Sc2TaB2 [C2/c] / rev-vdW-DF2 / DOS near E_F (about ±0.4 eV) 0.775 states/eV per atom
TaPt2Ni(100) slab [Pmmn], 4.4 Å thick / HSEsol+SOC (remark: doubtful: it includes the strain energy of another functional's geometry) / specific surface energy 2.45 J m-2
SnGeSi2O8 [P-4], Sn_Si⁰, 24-site supercell, all Δμ = 0 relative to the elemental phases / AM05 (remark: doubtful: it includes the strain energy of another functional's geometry) / formation energy E_f 4.76 eV
Mn2ZrCSi [Cmcm], B substituting for C, 1 in 6 / r2SCAN / DOS near E_F (about ±0.4 eV) 0.524 states/eV per atom / degree of spin polarisation around E_F 5.77 % / total spin moment per cell 18.85 Bohr magnetons / largest on-site spin moment 1.666 Bohr magnetons
Ti2IrNiCu2Al2 [P-4m2] / GAM / DOS near E_F (about ±0.4 eV) 0.579 states/eV per atom
LaRh2P2 [P3221], Rh_P⁰, periodic cell with 30 atoms / r2SCAN / DOS near E_F (about ±0.4 eV) 0.448 states/eV per atom
Ir3Co(11-20) slab [P-6m2], 6.7 Å thick / optB88-vdW (remark: doubtful: it includes the strain energy of another functional's geometry) / specific surface energy 3.45 J m-2
ScIrGa(10-10) slab [P-62m], 18.2 Å thick / TASK / DOS near E_F (about ±0.2 eV) 0.542 states/eV per atom
RuPtNiAl3 [P4mm] / PBEsol / elastic stiffness coefficient c33 350.6 GPa / elastic stiffness coefficient c44 107.2 GPa / polycrystalline Poisson's ratio ν (Hill average) 0.298 / longitudinal acoustic velocity (polycrystalline average) 5.894 km s⁻¹ / transverse sound velocity v_t of the polycrystalline aggregate 3.163 km s⁻¹ / elastic-constant Debye temperature T_D 446.5 K
Sc4ZrRh(110) slab [C2/m], 12.6 Å thick / vdW-DF-cx / DOS near E_F (about ±0.2 eV) 1.142 states/eV per atom
La2Ir3PdAl4 [P-4m2], Cd_Pd, 1 in every 4 substituted / r2SCAN / unit-cell parameter a 4.273 angstrom / cell length c 10.51 angstrom / mean dopant-site bond length (CN = 4) 2.612 angstrom / change in average atomic volume 0.948 %
α-copper indium diselenide, Co_In, 1 in every 10 substituted / r2SCAN+rVV10 / substitution energy 1.12 eV
Ba4ZnIn2 [I4/mmm], Ga_In, 1 in every 8 substituted / HSE06 / DOS near E_F (about ±0.4 eV) 0.795 states/eV per atom
MgCd3Zn2O6 [Cm], H_i⁰, periodic cell with 24 atoms / r2SCAN / largest displacement of a host atom 0.455 angstrom
Co5CuGa4 [P4/mmm] / r2SCAN (remark: doubtful) / net spin moment 0.16 μB per atom
FeSi2 [P4/mmm], (001) surface, 20.4 Å film / TM / DOS near E_F (about ±0.2 eV) 0.408 states/eV per atom